ordered Sn0.5Ge0.5Se in Pmc2_1, on the lattice of SnGeS2
functional: SCAN
remark: doubtful: the gap is so narrow that the bands may be inverted
conduction-band effective mass: 0.16 m_e

Ni3Cu4 in I4/mmm
functional: SCAN
density of states N(E) averaged over approximately E_F ± 0.2 eV: 0.704 states/eV per atom
spin polarization near the Fermi level: -32.59 %
highest spin moment of any atom: 0.635 Bohr magnetons

ordered HgTe0.75Se0.25 in P-43m
functional: Stillinger-Weber (force field)
compression modulus: 44 GPa

BaPbHf2O6 in I4mm
functional: r²SCAN
E_f: -3.20 eV atom⁻¹

GeSi5 in P3m1, at 2 GPa
functional: GFN1-xTB (tight binding)
lowest zone-center optical phonon frequency (negative if imaginary): 50.45 cm^-1

Ti3VSi2Ge2 in Pmmm, at 4 GPa
functional: PET-OMAD-S (machine-learned potential)
lowest zone-center optical phonon frequency (negative if imaginary): -47.21 cm^-1

rhombohedral Sb2Se3 in R-3m
functional: revPBE+D3(BJ)
calculated E_g: 0.00 eV
lab value: Sb2Se3 (phase not stated): band gap = 1.2 eV (direct, approximate)

ordered ReSe1.5S0.5, ultrathin sheet
functional: PBE
remark: doubtful
conduction-band effective mass: 1.11 m_e